| Compound | Case | Theory | Remark | E_th (thermochemical, 0 K) [eV] |
|---|---|---|---|---|
| gas-phase dissociative electron attachment e⁻ + EtCHO → CH3CH2CO⁻ + H | parent molecule: propanal | CCSD(T)//ωB97X-D3(BJ) | not checked against measurements | 3.36 |
| the gas-phase dissociative electron attachment e⁻ + WMe4 → WMe3⁻ + CH3 | - | PBE0-D3(BJ)//ωB97X-D3(BJ) | not checked against measurements | 2.73 |
| SiH3CHSiH3⁺ (rearranged) + H + 2e⁻ channel in the electron ionization of gas-phase CH2(SiH3)2 | parent molecule: 1,3-disilapropane | PBE0-D3(BJ)//ωB97X-D3(BJ) | not checked against measurements | 10.33 |
| gas-phase ion-pair formation e⁻ + GeCl3(OEt) → GeCl3⁻ + OEt⁺ (rearranged) + e⁻ | - | PBE0-D3(BJ)//ωB97X-D3(BJ) | not checked against measurements | 6.07 |
| gas-phase dissociative ionization e⁻ + PhCF3 → C7H4F3 (SMILES FC(F)(F)c1[c]cccc1) + H⁺ + 2 e⁻ | parent molecule: trifluoromethylbenzene | r²SCAN-D4//ωB97X-D3(BJ) | - | 18.23 |
| reaction RuOBr(g) + e⁻ → RuBr(g) + O⁻(g) | - | r²SCAN-D4//ωB97X-D3(BJ) | not checked against measurements; a ground state's spin is unsure | 3.66 |
| gas-phase dissociative electron attachment e⁻ + Te(OH)(OEt) → Te(OH) + OEt⁻ | - | CCSD(T)//ωB97X-D3(BJ) | not checked against measurements | 0.80 |
| gas-phase ion-pair formation e⁻ + MeCHO → CH3CO⁺ + H⁻ + e⁻ | parent molecule: acetaldehyde | CCSD(T)//ωB97X-D3(BJ) | not checked against measurements | 9.98 |